| formula | symmetry | system | method | remark | quadrupole coupling eQVzz/h of ⁷³Ge [MHz] | net spin on the atom (in its Voronoi cell) [electrons] |
|---|---|---|---|---|---|---|
| rutile GeO2 | P42/mnm | N on O's site next to a vacancy of O, charge 0, spin 1/2, about C2v symmetry, nucleus: Ge with 6 O at 1.87 to 1.92 Å, 5.33 Å from the atom with the most spin, mean of 4 alike | PBEsol on HSE06 geometries | this charge is never the stable one | 16.9 | 0.004 |